the elementary step CoI2* → CoI* + I* at the Co/Si-terminated (110) surface of CoSi2 was studied in rev-vdW-DF2 (remark: this method puts whole depositions too far uphill), where its energy of reaction with all species adsorbed separately equals -1.03 eV.
A Zn atom (bonded to 4 O; 2.66 Å from the defect) at interstitial H (charge -1; as a hydroxyl; nearest metals Ga at 2.5 Å, Zn at 2.6 Å, Zn at 2.7 Å, Zn at 2.8 Å and Ga at 2.8 Å) in amorphous GaZnO_x (Ga/Zn = 1/2) was studied in LAK on r2SCAN geometries (remark: such values missed their lab check; a learned potential made the glass; metals trap two of the electrons, and in HSE06 such forms are almost never as stable as charge +1), where its ⁶⁷Zn quadrupolar coupling constant C_Q equals 16.0 MHz.
Within DD-PBE0 on HSE06 geometries, a Nb–F defect pair (Nb_Zr–F_i) in monoclinic zirconium oxide (charge -1, spin 1/2, about C1 symmetry, nucleus: Zr with 7 O at 2.06 to 2.24 Å, 3.42 Å from the atom with the most spin) (remark: not checked against measurements) is found to have an e²qQ/h (⁹¹Zr) of -25.9 MHz.
Within HISS, a Sn–vacancy defect pair (Sn_Ga–Vac_As) in zinc-blende gallium(III) arsenide (F-43m) (net spin 0 μB at charge +2 and 1 μB at charge +1) (remark: one charge is never the lowest (negative U); this method missed its lab check) is found to have a transition level ε(2+/1+) measured from the VBM of 0.96 eV and a transition level ε(2+/1+) measured down from the CBM of 0.76 eV.
A C atom (bonded to 2 F, and to O and Ti of the surface) of intact adsorbed CF2 on (111)-oriented TiN with O on every N site of the next growth layer and H attached to one of every three such O atoms (coverage 1.08 per nm²) was studied in RPBE ΔSCF on r2SCAN+rVV10 geometries (remark: its lab check passed, but had no case like this; an idealized termination; at best metastable, as a reacted form is lower), where its C 1s binding energy (referenced to the Fermi level, calibrated to one measured line) equals 288.62 eV.
the reaction Ni(iPr-dad)2* → Ni(CH3CH(CH3)NCHCHNC(CH3)CH3)(iPr-dad)* + H* on Ni/Si-terminated NiSi(010) (axes b < a < c) (iPr-dad: 1,4-diisopropyl-1,4-diazabutadiene) was studied in r2SCAN+rVV10//rev-vdW-DF2 (remark: this method puts whole depositions too far uphill), where its energy of reaction with all species adsorbed separately equals -1.06 eV.
An O atom (bonded to 1 In and 2 Ga; 3.78 Å from the defect) at interstitial H (charge +1; as a hydroxyl; nearest metals In at 2.5 Å, Ga at 2.5 Å, Ga at 2.7 Å, Ga at 3.1 Å and Ga at 3.1 Å) in amorphous InGaO_x (In/Ga = 1/1) was studied in DFT (r2SCAN) (remark: such values missed their lab check; a learned potential made the glass; includes a lasting rearrangement of the glass), where its C_Q (e²qQ/h) of ¹⁷O equals 5.13 MHz and its quadrupolar asymmetry parameter ηQ equals 0.24.
Within PBEsol ΔSCF on r2SCAN+rVV10 geometries, an N atom (in C4H12N2Si; bonded to 2 C and Si; accepting an H bond from N; one of 2 alike) of the adsorbed product of the step N-SiH(NMe2)2* + H → N-Si(NMe2)2* + H2 (earlier: SiH(NMe2)3 binds at N-H and loses NMe2 as HNMe2) on β-Si3N4(0001) with 6.0 NH2 and 6.0 NH per nm² (coverage 0.67 per nm²) (remark: not checked against measurements; the product may have lower forms) is found to have a N 1s BE shift relative to N coordinated to 2 C and one Si in tris(dimethylamino)silane (TDMAS) vapor of -1.10 eV.
A free-standing (110) slab, 1.1 nm thick, of cobalt metal (Fm-3m) (9 atomic layers, 300 K, current along [001]) was studied in RPBE on rescaled PBEsol geometries (remark: not checked against measurements; a lower magnetic state may have been missed), where its G_ball/W (ΔEF = -0.2 eV) equals 17.3 G₀/nm, its G_ball/W (ΔEF = -0.1 eV) equals 18.8 G₀/nm, its G_ball/W (ΔEF = +0.1 eV) equals 19.2 G₀/nm and its G_ball/W (ΔEF = +0.2 eV) equals 18.9 G₀/nm.
gaseous Pd(OH)(dmap)⁻ (doublet, anion of: (1-dimethylamino-2-propoxo)(hydroxo)palladium) was studied in ωB97X-D3(BJ), where its ZPE equals 4.990 eV.
Within HSE06 on r2SCAN geometries, B substituting for Al at the As core of the full 60° dislocation in aluminium arsenide (F-43m) (Burgers vector 1/2⟨110⟩, line along ⟨110⟩, glide plane (111), core structure: glide set, with a 5/7 ring and a single period, one defect per 16.1 Å of line) (remark: the same calculation in r2SCAN missed its lab check in Si) is found to have a dislocation binding energy for a Fermi level 0.65 eV above the valence band maximum, positive if attractive of 1.32 eV and a dislocation binding energy for a Fermi level 1.65 eV above the valence band maximum, positive if attractive of 0.61 eV.
Within binary-encounter-Bethe (BEB) theory on Hartree-Fock orbitals with an ωB97M-V threshold, gaseous BBr3(OMe2) (name: tribromo(dimethyl ether)boron) (remark: this method missed its lab check) is found to have a peak value of the total electron ionisation cross-section Q_ion of 20.5 Å².
Within r2SCAN+rVV10, the polar Pca2₁ phase of ZrO2 with 3.12 cat.% Ge and 3.12 cat.% Ce (stress-free, one quasi-random Zr30GeCeO64 cell, uniform polarization reversal with oxygen crossing the cation planes, through Pbcm) (remark: this method missed its lab check; real films switch at far lower fields) is found to have an Ec (intrinsic, max. path slope, forward) of 14.2 MV/cm and an intrinsic coercive field from max. dE/dP along the path, backward switching of 14.3 MV/cm.
An ordered monolayer of the phosphonic acid C11H23O3P (R-PO(OH)2 → RPO3H* + ½ H2, R = undec-10-enyl) on pristine (111) facet of Rh (4.02 molecules per nm², 1 per cell) was studied in rev-vdW-DF2, where its total number of gauche linkages in the tails equals 0 per cell, its average number of molecule–surface bonds equals 2 per molecule and its average length of the bonds between the molecule's oxygen and surface rhodium equals 2.13 Å.
Within hybrid DFT (HSE06), Si on Hf's site next to Zr on Hf's site in HfO2 (Pca21) (charge -1, spin 1/2, about C1 symmetry, nucleus: O with 1 Si at 1.68 Å and 2 Hf at 2.17 to 2.22 Å, 1.68 Å from the atom with the most spin) (remark: the electron may be partly the host's own; the sign means little, as η is near 1) is found to have a ¹⁷O quadrupolar coupling constant CQ of 3.26 MHz and an electric field gradient asymmetry parameter of 0.98.
Within LAK on r2SCAN geometries, heavily rhenium-doped β-Ga2O3 (C2/m) with dopants occupying 8.33% of the gallium sites (3.2×10²¹ atoms/cm³) (periodic array of neutral dopants, site beside 6 O, at the undoped r2SCAN lattice, no spin-orbit coupling) (remark: not checked against measurements; the band is ill-defined, so it's taken as rigid; dopant states pin the Fermi level, so the carrier count is an estimate) is found to have an EF relative to the CB edge of 0.551 eV.